DFT results

Formula, Case, Functional, Remark, log10 of the uptake rate ratio of Mo(110) to AlN at 150 °C, log10 of the uptake rate ratio of Mo(110) to AlN at 250 °C, log10 of the uptake rate ratio of Mo(110) to AlN at 350 °C
"bare Mo(110) surface against an AlN(0001) surface with mixed NH2/NH3 termination, three NH2 for every NH3 on the top Al atoms", "initial uptake of bis(tert-butylimido)bis(dimethylamido)molybdenum with no inhibitor, partial pressure of the precursor: 10 Pa", transition-state theory on rev-vdW-DF2//r2SCAN+rVV10 (no better than guessing on published processes), "this method missed its lab check on sticking probabilities; first steps on ideal surfaces, not a film's selectivity; this approach missed its lab check on selectivity; uptake on AlN may be too low; uptake on Mo(110) may be too high", 16.7, 15.3, 14.3